Computed values

clean ruthenium (0001) surface, tris(acetylacetonato)ruthenium adsorbed, lateral cell area: 1.57 nm²; r2SCAN+rVV10 (remark: crowded by its periodic images; the adsorbed molecule has a nearly broken bond); closest-contact distance r_min from adsorbate Ru to surface Ru: 2.56 Å; shortest adsorbate–surface O–Ru distance (O of the adsorbate, Ru of the surface): 2.08 Å; shortest adsorbate–surface C–Ru distance (C of the adsorbate, Ru of the surface): 2.20 Å; largest relative Ru–O bond length change (elongation) in the adsorbed molecule: 118 %; Q_Bader(adsorbate): -1.38 e